Calculated properties

Crystal; Space group; Functional; Remark; Mean distance from the V site to its 4 nearest neighbours [Å]
Hf₃VO₈; No. 115; PBEsol; doubtful; 1.991